DFT results

Q: What does r²SCAN+rVV10 give for SnLi2S3 (space group C2/m)?
A: The net spin moment is 0.00 μB per atom.

Task: estimate the HSEsol result for cubic SnRbBr3.
Answer: net spin moment 0.00 μB per atom

Q: What does r²SCAN+rVV10 give for ordered Mn2Br3.5Cl1.5 (space group Cm)?
A: The net spin moment is 1.29 μB per atom.

Q: What does r²SCAN give for MoMgLi7O6F3 (space group P312)?
A: The net spin moment is 0.00 μB per atom.

Q: What does r²SCAN+rVV10 give for NbBiBa2N2 (space group P2_1/m)?
A: The net spin moment is 0.00 μB per atom.

Q: What does r²SCAN give for Cu2Na7Cl11 (space group P-1)?
A: The net spin moment is 0.00 μB per atom.

Q: What does r²SCAN+rVV10 give for PtK2At6 (space group P4/mnc)?
A: The net spin moment is 0.00 μB per atom.

Task: estimate the r²SCAN result for zinc-blende CrAs.
Answer: net spin moment 1.50 μB per atom
Measurements on CrAs (zincblende, F-43m) find a saturation moment per atom of 1.5 μB (film, 300 K, epitaxial on GaAs(001), field in plane, SQUID magnetometry).

Q: What does r²SCAN+U give for Ni5Ba5O14 (space group P-3m1) (remark: the magnetic order is undecided)?
A: The net spin moment is 0.00 μB per atom.

Q: What does r²SCAN give for Cr3Ti2ZrGe3 (space group Amm2)?
A: The net spin moment is 0.62 μB per atom.

Q: What does r²SCAN give for GaCoNi2Se4 (space group Cm)?
A: The net spin moment is 0.00 μB per atom.

Q: What does r²SCAN give for MgY3B5 (space group R-3m)?
A: The net spin moment is 0.00 μB per atom.